Calculated properties

Crystal  Case  Theory  Remark  Result
amorphous phase of In-Ga-Zn-O with 2:1:3 cation stoichiometry  O atom (bonded to 3 In and 1 Ga; 3.97 Å from the defect) at an O vacancy holding one H (charge +1; as H on metal; the missing O was bonded to 2 In and 1 Zn; nearest metals Zn at 1.8 Å, In at 2.0 Å, In at 2.3 Å, In at 3.3 Å and Zn at 3.5 Å)  HSE06 on r2SCAN geometries  such values missed their lab check; a learned potential made the glass  electric quadrupole coupling constant C_Q of the O-17 nucleus 2.84 MHz
the reaction Al(CH3)2Cl2* + TiCl3* → Ti(CH3)Cl3* + Al(CH3)Cl2* on Al-terminated γ-TiAl(110)  -  harmonic transition-state theory on optB88-vdW//rev-vdW-DF2  the same calculation in rev-vdW-DF2 missed its lab check on barriers; the saddle is only one stage's, and another may be higher; DFT didn't follow the whole path; the saddle is mainly another motion than the bond's breaking  log10 of the forward reaction rate per site in s⁻¹ at unit coverages and 200 °C 3.7; log10 of the forward reaction rate per site in s⁻¹ at unit coverages and 300 °C 5.0; log10 of the forward reaction rate per site in s⁻¹ at unit coverages and 400 °C 5.9; log₁₀(k_−1/s⁻¹), reverse step, per site with θ = 1 for each reacting adsorbate, T = 300 °C 2.2
the aqueous cleavage of the Si-O bond of SiF3-OSi(OH)3 (a cluster model of SiO2) by NH2O⁻  3 further explicit waters, etchant at 1 mol/L, associative path  r2SCAN-D4/SMD//B3LYP-D4  this method missed its lab check  ΔGPC relative to isolated reactants (T = 25 °C) -83.6 kJ mol⁻¹
amorphous phase of InGaZnO₄ (3 K/ps quench)  O atom (bonded to 1 In, 1 Ga and 2 Zn at 1.82 to 2.38 Å), pristine structure from quench run 3  HSE06 on r2SCAN geometries  such values missed their lab check; a learned potential made the glass  electric quadrupole coupling constant C_Q of the O-17 nucleus -3.56 MHz
isolated neutral As–Tl atom pair  collision: head-on, energy: CM frame, electronic state: lowest found  scalar-relativistic LDA  not checked against measurements; lacks spin-orbit coupling, which matters here  distance of closest approach at 1 eV 1.914 Å; distance of closest approach at 3 eV 1.817 Å; distance of closest approach at 10 eV 1.638 Å; distance of closest approach at 30 eV 1.424 Å; distance of closest approach at 100 eV 1.166 Å
otherwise H-passivated 4H-SiC(0001) surface with bilayer-high steps  reaction SiH2(g) → SiH2* (addition to dangling bonds; the Si atom bridges the two sites) at an atom of a step's edge and a top atom bonded to it (bare C and bare Si), surface cell area 2.62 nm²  rev-vdW-DF2//r2SCAN+rVV10  not checked against measurements; a structure isn't fully relaxed  reaction energy ΔE, separated reactants → product -3.27 eV
gas-phase reaction TeCl(OMe) → TeCl + OMe  -  CCSD(T)//PBE0-D3(BJ)  not checked against measurements; spin-orbit coupling is treated only roughly  BDE at 298 K 222.4 kJ mol⁻¹
TiCl₄ adsorption complex on Si₀.₅Ge₀.₅(100)-(2x1) at an hydrogen coverage of one atom per dimer atom  undissociated, 0.82 molecules/nm²  RPA@PBEsol//r2SCAN+rVV10  not checked against measurements; one random arrangement of the alloy  adsorption energy E_ads (negative = exothermic) -0.34 eV